First-principles data

## WCrO$_{6}$, isolated sheet, +1% biaxial strain in its plane
PBE results
mean distance to the nearest neighbour: 1.727 Å
height between the outermost atoms: 6.123 Å
shortest distance from Cr to its first shell of neighbours: 1.576 Å
longest distance from Cr to its first shell of neighbours: 1.600 Å

## InSbSTe$_{2}$, isolated sheet
PBE results
mean distance to the nearest neighbour: 2.877 Å
height between the outermost atoms: 6.981 Å
lattice constant a: 4.146 Å
mean distance from the In site to its 3 nearest neighbours: 2.636 Å

## AgLaO2 (space group R-3m), on the lattice of NaLaO2
PBEsol results
mean distance to the nearest neighbour: 2.469 Å
mean distance from the Ag site to its 6 nearest neighbours: 2.629 Å

## monoclinic Sn$_{2}$SiGe$_{7}$C$_{10}$ (space group #5), +1.5% shear strain between [100] and [001]
PBE results
mean distance to the nearest neighbour: 1.999 Å
shortest distance from Ge to its first shell of neighbours: 1.995 Å
longest distance from Ge to its first shell of neighbours: 2.033 Å

## tetragonal CoNiCuAl$_{3}$ (space group #99), on the lattice of PtNiCuAl3
PBEsol results
mean distance to the nearest neighbour: 2.542 Å
mean distance from the Co site to its 14 nearest neighbours: 2.707 Å

## HfZrO4 (space group P21), on the lattice of HfTiO4
PBEsol results
mean distance to the nearest neighbour: 2.012 Å
mean distance from the Zr site to its 7 nearest neighbours: 2.100 Å

## monoclinic Sc$_{3}$GaN$_{4}$ (space group #6), on the lattice of In3GaN4
PBE results
mean distance to the nearest neighbour: 2.097 Å
mean distance from the Sc site to its 4 nearest neighbours: 2.153 Å

## HfO2 (space group Pca21), +2.4% biaxial strain in the (010) plane, other dimensions held
PBEsol results
mean distance to the nearest neighbour: 2.063 Å
shortest distance from O to its first shell of neighbours: 2.035 Å
longest distance from O to its first shell of neighbours: 2.345 Å

## PbTiSe$_{3}$, isolated sheet
rev-vdW-DF2 results
mean distance to the nearest neighbour: 2.666 Å
height between the outermost atoms: 7.709 Å
lattice constant a: 3.698 Å
mean distance from the Se site to its 3 nearest neighbours: 2.656 Å

## Zr6CN3 (space group R3), +2.25% uniaxial strain along [0001], other dimensions held
r²SCAN results
mean distance to the nearest neighbour: 2.295 Å
shortest distance from C to its first shell of neighbours: 2.307 Å
longest distance from C to its first shell of neighbours: 2.339 Å

## Cu (space group Fm-3m)
PBEsol results
mean distance to the nearest neighbour: 2.522 Å
lattice constant a: 3.567 Å
mean distance from the Cu site to its 12 nearest neighbours: 2.522 Å
lab value: a = 3.6 Å (fcc, 298 K)

## GaAl2N3 (space group P63mc), +3.6% shear strain between [1-100] and [0001]
PBE results
mean distance to the nearest neighbour: 1.915 Å
shortest distance from N to its first shell of neighbours: 1.907 Å
longest distance from N to its first shell of neighbours: 1.989 Å

## orthorhombic YHfCo$_{11}$ (space group #44), +2.25% shear strain between [001] and [010]
PBEsol results
mean distance to the nearest neighbour: 2.376 Å
shortest distance from Y to its first shell of neighbours: 2.744 Å
longest distance from Y to its first shell of neighbours: 3.253 Å

## HfSnSSe3, sheet, +1.5% biaxial strain in its plane
PBEsol results
mean distance to the nearest neighbour: 2.615 Å
height between the outermost atoms: 3.119 Å
shortest distance from Sn to its first shell of neighbours: 2.677 Å
longest distance from Sn to its first shell of neighbours: 2.836 Å

## tetragonal NiCu$_{3}$As$_{2}$ (space group #115), on the lattice of PtCu3As2
LDA results
mean distance to the nearest neighbour: 2.497 Å
mean distance from the Ni site to its 12 nearest neighbours: 2.594 Å

## rhombohedral NaOH (space group #160), +2.25% shear strain between [0001] and [11-20]
PBEsol results
mean distance to the nearest neighbour: 1.384 Å
shortest distance from Na to its first shell of neighbours: 2.206 Å
longest distance from Na to its first shell of neighbours: 2.382 Å

## Ga2TeSe, sheet, +1% biaxial strain in its plane
PBEsol results
mean distance to the nearest neighbour: 2.510 Å
height between the outermost atoms: 4.855 Å
shortest distance from Se to its first shell of neighbours: 2.526 Å
longest distance from Se to its first shell of neighbours: 2.526 Å

## trigonal Mg$_{3}$S$_{2}$Se (space group #164), +2% biaxial strain in the (11-20) plane, other dimensions held
LDA results
mean distance to the nearest neighbour: 2.625 Å
shortest distance from Se to its first shell of neighbours: 2.688 Å
longest distance from Se to its first shell of neighbours: 2.706 Å

## La2Si2O7 (space group Fd-3m), -2.4% uniaxial strain along [001], other dimensions held
PBE results
mean distance to the nearest neighbour: 1.958 Å
shortest distance from La to its first shell of neighbours: 2.163 Å
longest distance from La to its first shell of neighbours: 2.163 Å

## monoclinic Ta$_{3}$VSe$_{10}$ (space group #8), +2% biaxial strain in the (001) plane, other dimensions held
PBEsol results
mean distance to the nearest neighbour: 2.399 Å
shortest distance from Se to its first shell of neighbours: 2.321 Å
longest distance from Se to its first shell of neighbours: 2.596 Å

## monoclinic GaAlO3 (space group C2/m), +4.5% shear strain between [001] and [010]
LDA results
mean distance to the nearest neighbour: 1.832 Å
shortest distance from Al to its first shell of neighbours: 1.840 Å
longest distance from Al to its first shell of neighbours: 2.027 Å

## Al3PAs2 (space group P3m1), +3% shear strain between [11-20] and [0001]
PBE results
mean distance to the nearest neighbour: 2.425 Å
shortest distance from Al to its first shell of neighbours: 2.387 Å
longest distance from Al to its first shell of neighbours: 2.480 Å

## trigonal Sn$_{2}$Si$_{4}$C$_{5}$Ge (space group #156), +2% biaxial strain in the (0001) plane, other dimensions held
rev-vdW-DF2 results
mean distance to the nearest neighbour: 2.006 Å
shortest distance from Sn to its first shell of neighbours: 2.084 Å
longest distance from Sn to its first shell of neighbours: 2.286 Å

## orthorhombic Ru$_{3}$Ir$_{5}$ (space group #38), +2.4% biaxial strain in the (001) plane, other dimensions held
r²SCAN results
mean distance to the nearest neighbour: 2.728 Å
shortest distance from Ir to its first shell of neighbours: 2.726 Å
longest distance from Ir to its first shell of neighbours: 2.802 Å

## monoclinic Ga$_{4}$AsPSb$_{2}$ (space group #6), on the lattice of In4AsPSb2
PBE results
mean distance to the nearest neighbour: 2.653 Å
mean distance from the Ga site to its 4 nearest neighbours: 2.754 Å

## orthorhombic NbTi$_{3}$Si$_{2}$Ge$_{2}$ (space group #47), +0.75% shear strain between [001] and [010]
PBEsol results
mean distance to the nearest neighbour: 2.596 Å
shortest distance from Ti to its first shell of neighbours: 2.572 Å
longest distance from Ti to its first shell of neighbours: 2.968 Å

## tetragonal Li$_{4}$SrSe$_{2}$I$_{2}$ (space group #123), +2% uniaxial strain along [110], other dimensions held
PBEsol results
mean distance to the nearest neighbour: 2.692 Å
shortest distance from Se to its first shell of neighbours: 2.488 Å
longest distance from Se to its first shell of neighbours: 2.488 Å

## orthorhombic In$_{2}$GaAlAs$_{2}$P$_{2}$ (space group #25), +1.5% shear strain between [100] and [010]
LDA results
mean distance to the nearest neighbour: 2.438 Å
shortest distance from Al to its first shell of neighbours: 2.384 Å
longest distance from Al to its first shell of neighbours: 2.445 Å

## LuNiFeO4 (space group R3m), -3% biaxial strain in the (0001) plane, other dimensions held
PBE results
mean distance to the nearest neighbour: 1.938 Å
shortest distance from Fe to its first shell of neighbours: 1.872 Å
longest distance from Fe to its first shell of neighbours: 1.915 Å

## tetragonal InH$_{2}$F (space group #123), +1.5% uniaxial strain along [001], other dimensions held
r²SCAN results
mean distance to the nearest neighbour: 1.952 Å
shortest distance from H to its first shell of neighbours: 1.877 Å
longest distance from H to its first shell of neighbours: 1.877 Å

## FePt (space group Imm2), +1.8% shear strain between [100] and [010]
PBEsol results
mean distance to the nearest neighbour: 2.623 Å
shortest distance from Pt to its first shell of neighbours: 2.599 Å
longest distance from Pt to its first shell of neighbours: 2.772 Å

## MgZnSn2O6 (space group R3), on the lattice of CdZnSn2O6
PBEsol results
mean distance to the nearest neighbour: 2.071 Å
mean distance from the Mg site to its 6 nearest neighbours: 2.189 Å